| Crystal | System | Method | Remark | Result |
|---|---|---|---|---|
| gas-phase reaction Ru(chd)(CO)2 + SiH3NHSiH3 → RuH(N(SiH3)2)(chd)(CO)2 | second reactant: a molecular model of an imide bridge; surface modeled: silicon nitride; chd: 1,3-cyclohexadiene | r2SCAN-D4//ωB97X-D3(BJ) | not checked against measurements; part of the path wasn't followed, so the barrier may be higher | activation enthalpy at 298 K (from separated reactants, singlet path) 53.7 kJ/mol |
| the gas-phase reaction SiCl3(CH2CH2CH3) + cyclo[NHSiH2NHSiH2] → SiCl2(CH2CH2CH3)(NHSiH2NHSiH2Cl) | second reactant: a molecular model of a silazane ring of two Si; surface modeled: silicon nitride | PBE0-D3(BJ)//ωB97X-D3(BJ) | not checked against measurements; a structure keeps a stray imaginary mode; part of the path wasn't followed, so the barrier may be higher | activation enthalpy at 298 K (from separated reactants, singlet path) 21.4 kJ/mol |
| gas-phase reaction As(NMe2)3 + HF → AsF(NMe2)2 + HNMe2 | - | PBE0-D3(BJ) | not checked against measurements; the reactants first form a complex; the barrier from the reactants' complex may be much higher | activation enthalpy at 298 K (one step, from separated reactants) -1.2 kJ/mol; activation entropy at 298 K and 1 bar (one step, from separated reactants) -146 J/(mol K) |
| the gas-phase protolysis WCl5 + HI → WCl4I + HCl | - | CCSD(T)//ωB97X-D3(BJ) | the same calculation in ωB97M-V missed its lab check on activation energies; strong spin-orbit coupling is left out; its basis overbinds saddles with such heavy atoms, so the barrier is probably too low | activation enthalpy at 298 K (from separated reactants, doublet path) 10.0 kJ/mol |
| the gas-phase abstraction BBr3 + SiCl3 → BBr2 + SiBrCl3 | - | r2SCAN-D4//ωB97X-D3(BJ) | the same calculation in ωB97M-V missed its lab check on activation energies | activation enthalpy at 298 K (from separated reactants, doublet path) 36.7 kJ/mol |
| gas-phase reaction CoCp(CO) + SiH3NHSiH3 → CoH(N(SiH3)2)Cp(CO) | second reactant: a molecular model of an imide bridge; surface modeled: silicon nitride | PW6B95-D3(BJ)//ωB97X-D3(BJ) | not checked against measurements | activation enthalpy at 298 K (from separated reactants, triplet path) 123.5 kJ/mol |
| formation of Al(CH3)2 and CH3Cl from Al(CH3)2Cl and CH3 via gas-phase abstraction | - | ωB97M-V//ωB97X-D3(BJ) | this method missed its lab check on activation energies; the saddle lies below the separated products | activation enthalpy at 298 K (from separated reactants, doublet path) 159.3 kJ/mol |
| gas-phase reaction SeH(hmds) → Se + SiMe3(NHSiMe3) | hmds: bis(trimethylsilyl)amido | ωB97M-V//PBE0-D3(BJ) | not checked against measurements; the products need a change of spin | activation enthalpy at 298 K (one step) 143.7 kJ/mol; Gibbs energy of activation at 298 K and 1 bar (one step) 145 kJ/mol; Gibbs energy of activation at 500 K and 1 bar (one step) 147 kJ/mol; Gibbs energy of activation at 700 K and 1 bar (one step) 149 kJ/mol |
| gas-phase oxygen transfer RhCp + N2O → RhOCp + N2 | - | PW6B95-D3(BJ)//ωB97X-D3(BJ) | the same calculation in ωB97M-V missed its lab check on activation energies | activation enthalpy at 298 K (from separated reactants, triplet path) -23.8 kJ/mol |
| gas-phase reaction Hf(OMe)3(OEt) → HfH(OMe)3 + MeCHO | - | CCSD(T)//ωB97M-V | not checked against measurements; the saddle lies below the separated products | activation enthalpy at 298 K (one step) 210.3 kJ/mol |
| gas-phase abstraction Ru(cymene)(tmm) + H → Ru(cyclo[C(C(CH3)2)CHCHC(CH3)CHCH])(tmm) + H2 | cymene: p-cymene, tmm: trimethylenemethane | r2SCAN-D4//ωB97X-D3(BJ) | the same calculation in ωB97M-V missed its lab check on activation energies | activation enthalpy at 298 K (from separated reactants, doublet path) -17.8 kJ/mol |
| the gas-phase protolysis WF6 + HI → WF5I + HF | - | r2SCAN-D4//ωB97X-D3(BJ) | the same calculation in ωB97M-V missed its lab check on activation energies; part of the path wasn't followed, so the barrier may be higher | activation enthalpy at 298 K (from separated reactants, singlet path) 108.4 kJ/mol |
| gas-phase reaction HfCp(NMe2)3 + HF → HfF(NMe2)3 + CpH | - | ωB97M(2)//PBE0-D3(BJ) | not checked against measurements; the barrier from the reactants' complex may be much higher | activation enthalpy at 298 K (one step, from separated reactants) 42.5 kJ/mol |
| gas-phase reaction Zn(C2H5)I → ZnHI + C2H4 | - | ωB97M(2)//PBE0-D3(BJ) | the same calculation in ωB97M-V missed its lab check on main-group barriers | activation enthalpy at 298 K (one step) 208.3 kJ/mol |
| the gas-phase addition MoOF4 + H2 → MoH(OH)F4 | - | r2SCAN-D4//ωB97X-D3(BJ) | not checked against measurements | activation enthalpy at 298 K (from separated reactants, singlet path) 208.9 kJ/mol |
| gas-phase reaction Nb(NtBu)(OiPr)3 → Nb(NtBu)(OH)(OiPr)2 + propene | - | ωB97M-V//PBE0-D3(BJ) | not checked against measurements | activation enthalpy at 298 K (one step) 262.2 kJ/mol; Gibbs energy of activation at 298 K and 1 bar (one step) 257 kJ/mol; Gibbs energy of activation at 500 K and 1 bar (one step) 253 kJ/mol; Gibbs energy of activation at 700 K and 1 bar (one step) 250 kJ/mol |
| insertion reaction SiCl4 + SiF2 → SiCl3SiClF2 in the gas phase | - | r2SCAN-D4//ωB97X-D3(BJ) | the same calculation in ωB97M-V missed its lab check on activation energies | activation enthalpy at 298 K (from separated reactants, singlet path) 48.1 kJ/mol |
| the gas-phase ligand exchange MoO2Br2 + SiH2Cl2 → MoO2BrCl + SiH2BrCl | - | PBE0-D3(BJ)//ωB97X-D3(BJ) | not checked against measurements | activation enthalpy at 298 K (from separated reactants, singlet path) 96.0 kJ/mol |
| gas-phase reaction Zr(NMe2)3(NiPr2) → ZrH(NMe2)3 + iPrN=CMe2 | - | ωB97M(2)//PBE0-D3(BJ) | not checked against measurements; the saddle lies below the separated products | activation enthalpy at 298 K (one step) 152.7 kJ/mol |
| gas-phase reaction Ti(NEt2)4 + NH3 → Ti(NH2)(NEt2)3 + HNEt2 | - | ωB97M-V//PBE0-D3(BJ) | not checked against measurements; the barrier from the reactants' complex may be much higher | activation enthalpy at 298 K (one step, from separated reactants) 61.9 kJ/mol; Gibbs energy of activation at 298 K and 1 bar (one step, from separated reactants) 116 kJ/mol; Gibbs energy of activation at 500 K and 1 bar (one step, from separated reactants) 151 kJ/mol; Gibbs energy of activation at 700 K and 1 bar (one step, from separated reactants) 185 kJ/mol |
| vapor-phase NH3 addition to WO2Cl2 producing WO(NH2)(OH)Cl2 | - | ωB97M-V//ωB97X-D3(BJ) | not checked against measurements | activation enthalpy at 298 K (from separated reactants, singlet path) 68.3 kJ/mol |
| gas-phase reaction Ru(cyclo[CHCHCHCHN])(EtCp) + C6H5OH → Ru(OC6H5)(EtCp) + cyclo[CHCHCHCHNH] | second reactant: a molecular model of a phenolic hydroxyl; surface modeled: an oxidised carbon mask, or a resist | PW6B95-D3(BJ)//ωB97X-D3(BJ) | not checked against measurements; the saddle lies below the separated products | activation enthalpy at 298 K (from separated reactants, singlet path) 94.0 kJ/mol |
| the gas-phase reaction Ir(acac)(cod) → Ir(CH3)(cod) + CH3C(O)CHCO | acac: acetylacetonate, cod: 1,5-cyclooctadiene | ωB97M(2)//PBE0-D3(BJ) | the same calculation in ωB97M-V missed its lab check on main-group barriers; the saddle lies below the separated products; a bond opens before this saddle, over an unknown barrier | activation enthalpy at 298 K (one step) 171.0 kJ/mol |
| gas-phase reaction TaCl4(NHMe) → TaHCl4 + HN=CH2 | - | r2SCAN-D4//PBE0-D3(BJ) | not checked against measurements; the saddle lies below the separated products | activation enthalpy at 298 K (one step) 184.9 kJ/mol |
| gas-phase reaction AlMe2(OiPr) + HF → AlMe2F + iPrOH | - | ωB97M-V//PBE0-D3(BJ) | not checked against measurements; the reactants first form a complex; the barrier from the reactants' complex may be much higher | activation enthalpy at 298 K (one step, from separated reactants) -40.8 kJ/mol; Gibbs energy of activation at 298 K and 1 bar (one step, from separated reactants) 2 kJ/mol; Gibbs energy of activation at 500 K and 1 bar (one step, from separated reactants) 32 kJ/mol; Gibbs energy of activation at 700 K and 1 bar (one step, from separated reactants) 62 kJ/mol |
| gas-phase reaction Mg(OiPr)2 → MgH(OiPr) + Me2CO | - | r2SCAN-D4//PBE0-D3(BJ) | not checked against measurements; the saddle lies below the separated products | activation enthalpy at 298 K (one step) 103.1 kJ/mol |
| gas-phase reaction cyclo[C(CH(CH3)2)CH2CH2CH(CH3)CH2CH] → cyclo[C(CH(CH3)2)CHCH2CH(CH3)CHCH] + H2 | - | r2SCAN+rVV10//PBE0-D3(BJ) | the same calculation in ωB97M-V missed its lab check on main-group barriers | activation enthalpy at 298 K (one step) 233.8 kJ/mol |
| gas-phase oxygen transfer MoCp2 + N2O → MoOCp2 + N2 | - | ωB97M-V//ωB97X-D3(BJ) | this method missed its lab check on activation energies | activation enthalpy at 298 K (from separated reactants, triplet path) 4.3 kJ/mol |
| the gas-phase oxidative addition RhCl(CO)2 + CH4 → RhH(CH3)Cl(CO)2 | - | PW6B95-D3(BJ)//ωB97X-D3(BJ) | the same calculation in ωB97M-V missed its lab check on activation energies | activation enthalpy at 298 K (from separated reactants, singlet path) 72.4 kJ/mol |
| gas-phase conversion of MoO2Cl2 to MoO2(HCOO)Cl via protonolysis by HCOOH with release of HCl | - | r2SCAN-D4//ωB97X-D3(BJ) | the same calculation in ωB97M-V missed its lab check on activation energies; the saddle lies below the separated products | activation enthalpy at 298 K (from separated reactants, singlet path) 16.2 kJ/mol |
| gas-phase reaction GeH3(NEt2) → GeH2 + HNEt2 | - | CCSD(T)//PBE0-D3(BJ) | not checked against measurements | activation enthalpy at 298 K (one step) 211.3 kJ/mol |
| gas-phase reaction SnEt4 + NH3 → SnEt3(NH2) + C2H6 | - | ωB97M-V//PBE0-D3(BJ) | not checked against measurements; the barrier from the reactants' complex may be much higher | activation enthalpy at 298 K (one step, from separated reactants) 170.8 kJ/mol; Gibbs energy of activation at 298 K and 1 bar (one step, from separated reactants) 214 kJ/mol; Gibbs energy of activation at 500 K and 1 bar (one step, from separated reactants) 243 kJ/mol; Gibbs energy of activation at 700 K and 1 bar (one step, from separated reactants) 271 kJ/mol |